Computed values

Task: estimate the r2SCAN+rVV10//rev-vdW-DF2 result for AlHCl2 adsorbed on Al-terminated RuAl(100) (remark: the same calculation in rev-vdW-DF2 missed its lab check).
Answer: adsorption energy (negative if bound) -2.74 eV and formation energy (against Al(s), HCl(g) and H2(g)) -4.42 eV

Q: What does PBEsol (partly with r2SCAN force constants) + T-matrix and Boltzmann transport give for Nb(Al) in alpha-aluminum(III) oxide (defects of charge +2 at 1×10²⁰ cm⁻³, no scattering by free electrons or holes, mean over crystal directions) (remark: the same calculation in r2SCAN missed its lab check on dopants that give free carriers; the defect's scattering is probably a little low; may not be converged in the phonon mesh)?
A: The lattice thermal conductivity at 300 K (free paths limited by boundaries to 20 nm) is 10.1 W/(m K), the lattice thermal conductivity at 300 K (free paths limited by boundaries to 100 nm) is 15.3 W/(m K) and the lattice thermal conductivity at 300 K (free paths limited by boundaries to 1000 nm) is 21.7 W/(m K).

Q: What does transition-state theory on ωB97M-V//r2SCAN+rVV10 give for the reaction SiH2Cl2(g) → SiHCl2* + H* (dissociative adsorption; SiHCl2 goes to the Ge atom and H to the Si atom) at the two atoms of one dimer (bare Si and bare Ge) on otherwise hydrogen-covered silicon (001)-(2×1) surface (surface cell area 2.36 nm²) (remark: r2SCAN+rVV10 missed its lab check on barriers)?
A: The log10 of the rate constant of crossing the barrier in s⁻¹ (from the adsorbed state, 800 °C) is 10.8 and the log10 of the rate constant of crossing the barrier in s⁻¹ (from the adsorbed state, 1000 °C) is 11.0.

Task: estimate the PBEsol + Landauer transport result for the (32-51) twin boundary in hcp Ru (remark: the same calculation in r2SCAN missed its lab check).
Answer: specific resistance 0.517 fΩ m², mean electron reflection probability 43.5 % and Landauer conductance per area 0.8414 ×10¹⁵ S/m²

Q: What does RPBE on r2SCAN+rVV10 geometries give for a wurtzite-phase AlN(0001) capacitor with SrO-terminated SrVO3(001) top and bottom electrodes shorted together (8 cation planes thick, cubic perovskite SrVO3 strained to fit the film, single domain) (remark: the same calculation in HSE06 missed its lab check; an electrode reconstructed; an interface reacted; sensitive to spin; a band edge is near the Fermi level in r2SCAN+rVV10, so carriers may spill into the film)?
A: The electron barrier (interface that the polarization points away from) is 4.07 eV, the electron barrier (interface that the polarization points toward) is 0.02 eV, the hole barrier (interface that the polarization points away from) is 0.10 eV and the hole barrier (interface that the polarization points toward) is 4.16 eV.

Q: What does RPBE//rev-vdW-DF2 give for the surface reaction H2* + F* → HF* + H* on the Si-terminated tetragonal MoSi2(112) surface (remark: not checked against measurements)?
A: The reaction energy (each species adsorbed separately) is 0.95 eV.

Task: estimate the r²SCAN result for the (Si(C) + N(i)) complex in 4H-carborundum (4H phase, q = +1, C lattice site with 4 C–Si distances of 1.88–1.90 Å) (remark: such values missed their lab check).
Answer: initial-state C 1s binding-energy shift from the perfect crystal (one atom 3.3 Å from the defect's centre, the highest in value of 3 sorts there) 0.58 eV and initial-state C 1s binding-energy shift from the perfect crystal (one atom 3.4 Å from the defect's centre) 0.54 eV

Task: estimate the ωB97M-V/SMD//B3LYP-D4 result for the aqueous cleavage of the Si-H bond of SiH(SiH3)2-H (a cluster model of silicon) by H2F3⁻ (3 further explicit waters, etchant at 1 mol/L, associative path) (remark: this method missed its lab check).
Answer: Gibbs energy of the reactant complex relative to the separated reactants (25 °C) 28.8 kJ/mol, Gibbs energy of the first transition state relative to the separated reactants (Si-F forms and 2 H transfers, 25 °C) 69.8 kJ/mol, Gibbs energy of the intermediate relative to the separated reactants (adduct, 25 °C) 64.6 kJ/mol, Gibbs energy of the second transition state relative to the separated reactants (Si-H breaks and 2 H transfers, 25 °C) 80.4 kJ/mol and Gibbs energy of the product complex relative to the separated reactants (25 °C) -43.6 kJ/mol

Task: estimate the r2SCAN-D4//ωB97X-D3(BJ) result for the gas-phase ion-pair formation e⁻ + YMeCl2 → YMeCl⁺ + Cl⁻ + e⁻ (remark: not checked against measurements).
Answer: thermochemical threshold energy at 0 K 7.86 eV

Q: What does PBE0-D3(BJ)//ωB97X-D3(BJ) give for gaseous Mo(CO)2(NH3) (name: amminedicarbonylmolybdenum) (remark: not checked against measurements)?
A: The anion vertical detachment energy is 0.78 eV.

Task: estimate the HSE06 ΔSCF on r2SCAN+rVV10 geometries result for a Hf atom (in Cl2HHfSe; bonded to 2 Cl and Se, and to 2 O of the surface) of the adsorbed product of the step O-HfCl3* + H2Se → O-HfCl2(SeH)* + HCl (earlier: HfCl4 binds at O-H and loses Cl as HCl) on α-cristobalite SiO2(101) with 4.9 single silanols per nm² (coverage 0.61 per nm²) (remark: its lab check passed, but had no case like this; its calibration, in a metal, may not carry over; the product may have lower forms; less sure for a transition metal in a compound).
Answer: core-level Hf 4f7/2 binding energy (from the vacuum level of the adsorbate-free surface, calibrated to one measured line) 22.94 eV

Task: estimate the r2SCAN+rVV10 result for the ligand transfer F* + Hacac → acac* + HF, which hands acac to a top Al atom (originally bonded to 6 F) on six-coordinate site of α-AlF3(01-12) (surface unit cell of 1.92 nm²) (remark: this method missed its lab check on barriers; a lower path may exist; the barrier may be largely the molecule's release from another site).
Answer: activation barrier (from the adsorbed state) 2.15 eV, transition-state energy (relative to the separated reactants) -0.26 eV and reverse barrier (from the adsorbed products) 2.12 eV

Q: What does r2SCAN on PBEsol geometries give for antisite disorder in TiSi2 (Fddd) (long-range order parameter 0.51, where 1 is ordered and 0 random) (remark: the lattice partly rebuilt itself on relaxing; a cell changed shape, which a film might not allow; not fully relaxed)?
A: The rough share of the projected density of states at the Fermi level (on Ti) is 80 % and the rough share of the projected density of states at the Fermi level (on Si) is 20 %.

Task: estimate the PBE0-D3(BJ)/SMD//B3LYP-D4 result for Si(CH3)(OSiH3)3 + H2O → CH4 + Si(OH)(OSiH3)3 (in water) (undissociated species, c = 1 mol/L, pure H2O as implicit solvent only) (remark: checked against only a few measurements).
Answer: Gibbs energy of reaction at 25 °C -88.9 kJ/mol

Q: What does BEEF-vdW on rev-vdW-DF2 geometries give for an ordered monolayer of the thiol C12H26S (R-SH → RS* + H*, R = dodecyl, H* on a surface anion) on bare rutile SnO2(110) (2.33 molecules per square nanometre, with 1 in the computational cell) (remark: this kind of calculation missed its lab check; sensitive to the slab's thickness; such changes were mostly too negative)?
A: The change in work function on coating (the step in the vacuum level, with no band bending) is -1.10 eV.

Task: estimate the r2SCAN with semicore states result for an In atom (bonded to 6 O at 2.17 to 2.34 Å) in amorphous oxide with a metal composition of In:Ga:Zn = 5:1:3 (defect-free, melt-quenched sample 4) (remark: such values missed their lab check, which had only other elements; a learned potential made the glass).
Answer: quadrupole coupling C_Q of ¹¹⁵In -114 MHz

Task: estimate the r2SCAN+rVV10 result for the reaction Sn(PMe3)* + 4 F* → Sn vacancy + SnF4(PMe3)(g) at a top Sn atom (originally bonded to 6 F) on SnF4(001) surface (surface unit cell of 1.65 nm²) (remark: not checked against measurements; a state may be metastable).
Answer: desorption energy of the etch product 5.51 eV

Q: What does PBE0-D3(BJ)//ωB97X-D3(BJ) give for the exit-channel complex of the gas-phase AlH(CH3)2 + Si2H6 → AlH2(CH3) + CH3SiH2SiH3 ligand exchange (S = 0) (remark: not checked against measurements)?
A: The enthalpy at 298 K relative to the separated reactants is -29.7 kJ/mol.

Q: What does HSE give for B(O) in tetragonal hafnium(IV) oxide?
A: The distance from the B atom to its nearest neighbour, O (charge +5) is 1.47 Å, the displacement of the B atom from the lattice site (charge +5) is 2.20 Å, the distance from the B atom to its nearest neighbour, Hf (charge -3) is 2.10 Å and the displacement of the B atom from the lattice site (charge -3) is 0.24 Å.

Q: What does RPBE on rescaled rev-vdW-DF2 geometries give for Al in place of one Rh atom 4.3 Å below the Al/Rh-terminated RhAl(110) surface (remark: the same calculation in rev-vdW-DF2 missed its lab check on pure metals; run without spin, though it may be magnetic)?
A: The substitution energy (Al taken from solid Al, Rh returned to solid Rh) is 2.57 eV.

Task: estimate the HSE06 on r2SCAN geometries result for an O atom (bonded to 3 Ga; 2.70 Å from the defect) at an O vacancy holding one H (charge +1; as H on metal; the missing O was bonded to 3 Ga; nearest metals Ga at 1.8 Å, Ga at 2.0 Å, Ga at 2.0 Å, Zn at 3.2 Å and Ga at 3.4 Å) in Ga-Zn-O in the amorphous phase (Ga:Zn at. ratio 5:1) (remark: such values missed their lab check; a learned potential made the glass; includes a lasting rearrangement of the glass).
Answer: quadrupole coupling C_Q of ¹⁷O 6.79 MHz

Q: What does GGA-PBEsol give for polar Pca2₁ Hf0.5Zr0.5O2 containing La on 12.5% of cation sites together with compensating O-site vacancies on 3.12% of O sites (zero stress, single Hf14Zr14La4O62 SQS, homogeneous polarization switching via Pbcm, O ions crossing the cation planes) (remark: not checked against measurements; includes an atom's hop to another site)?
A: The switching barrier is 168.8 meV per formula unit, the energy of the reversed state relative to the start, with the dopants left in place is 47.6 meV per formula unit and the spontaneous polarization (half the charge switched along c) is 73.7 μC/cm².

Q: What does r2SCAN+rVV10 give for a cluster of 3 W atoms on TiN(111) where the next N layer is replaced in full by O (not reacted with the substrate) (remark: this method missed its lab check; rests on an intact structure that is metastable against reacting with the surface; an idealized termination)?
A: The energy of the heaped or upright form less the flat-lying form is 0.37 eV.

Task: estimate the r²SCAN result for brittle cleavage along a (100) sheet of Bi solutes occupying Si lattice sites in cubic elemental silicon (Fd-3m, cubic) (bismuth sheet concentration 1.69/nm², equivalent to 1 in every 4 primitive planar cells, neutral supercell, split at an interlayer distance of 1.36 Å).
Answer: largest atomic magnetic moment (at a rigid opening of 1.4 Å) 0.06 μB, largest atomic magnetic moment (at a rigid opening of 2.2 Å) 0.17 μB and largest atomic magnetic moment (rigidly separated, far apart) 0.20 μB

Task: estimate the HSE06 ΔSCF on r2SCAN geometries result for a Zn atom (with a share of the trapped electrons; neighbours O at 1.93, 1.97 and 2.09 Å; nearest metal Ga at 2.51 Å; 1.72 Å from the defect) at an O vacancy (charge 0; the missing O was bonded to 1 In, 1 Ga and 1 Zn; nearest metals Ga at 1.5 Å, Zn at 1.7 Å, In at 2.3 Å, Zn at 3.0 Å and Zn at 3.2 Å) in low-density amorphous InGaZnO4 (5.24 g/cm³) (remark: not checked against measurements; a learned potential made the glass; the structure isn't a minimum in HSE06).
Answer: core-level Zn 2p binding-energy shift (relative to its element's mean in the defect-free film) -0.44 eV

Task: estimate the a collision-limit estimate on ωB97M-V//PBE0-D3(BJ) result for the gas-phase reaction WEtCl5 → WCl5 + Et (remark: not checked against measurements; spin-orbit coupling is treated only roughly; at the collision or kT/h limit).
Answer: log10 of an upper bound on the high-pressure rate constant in s⁻¹ (400 °C) 13.1

Task: estimate the optB88-vdW//rev-vdW-DF2 result for the surface reaction Ta(NH3)Cl* → TaCl* + NH3* on the N termination of ε-phase TaN(10-11) (remark: this method puts whole depositions too far uphill).
Answer: reaction energy (each species adsorbed separately) -0.41 eV

Task: estimate the ωB97M-V//ωB97X-D3(BJ) result for the process e⁻ + GeCl(NH2)2 → GeCl(NH2) + NH2⁻ (dissociative attachment, gas phase) (remark: not checked against measurements).
Answer: thermochemical threshold energy at 0 K 0.71 eV

Q: What does rev-vdW-DF2 give for one H atom filling a single Si vacancy 4.4 Å beneath the Co/Si-terminated (100) facet of CoSi (H sits at the side of the vacancy, whose formation is included) (remark: this method missed its lab check on pure metals; the clean slab may be magnetic)?
A: The substitution energy (H taken from gaseous ½ H2, Si returned to solid Si) is 2.05 eV.

Task: estimate the r2SCAN+rVV10 result for an N atom (bonded to 2 C and Hf) of intact adsorbed Hf(NMe2)4 on bare Rh(111) (coverage 1.01 per nm²).
Answer: shortest bond length N-C 1.44 Å, longest bond length N-C 1.45 Å, bond length N-Hf 2.08 Å and height above the adsorbate-free surface's top heavy atom 4.6 Å

Q: What does HSE06 on r2SCAN geometries give for an O atom (bonded to 1 In, 1 Ga and 2 Zn; 2.92 Å from the defect) at an O vacancy holding one H (charge +1; as H on metal; the missing O was bonded to 1 Ga and 2 Zn; nearest metals Ga at 1.7 Å, Zn at 1.9 Å, Zn at 2.9 Å, Ga at 3.4 Å and Zn at 3.4 Å) in amorphous oxide with a metal composition of In:Ga:Zn = 1:1:4 (remark: such values missed their lab check; a learned potential made the glass)?
A: The quadrupole coupling C_Q of ¹⁷O is 3.73 MHz.

Q: What does ωB97X-D3(BJ) give for the reactant complex of the gas-phase reaction Mo(MeCp)(CO)2(NO) + Si(OH)(NH2)3 → Mo(OSi(NH2)3)(CO)2(NO) + MeCpH (singlet; second reactant: a molecular model of a silanol on nitride; surface modeled: silicon nitride; MeCpH: 1-methylcyclopentadiene)?
A: The entropy at 298 K and 1 bar relative to the separated reactants is -186.2 J/(mol K) and the total Hirshfeld charge on the first reactant's atoms is 0.06 e.